## rhombohedral HfO3Sr (R-3), neutral Sr vacancy, 30-atom cell
WC results
net spin magnetic moment per cell: 2 μ_B
maximum spin magnetic moment on a single atom: 0.283 μ_B

## triclinic P4PtSi4 (P1), Ge dopant on a Si site (site 4 of 4), 1 in 16
PBEsol results
remark: doubtful: the cell isn't fully relaxed
energy of substitution: 0.38 eV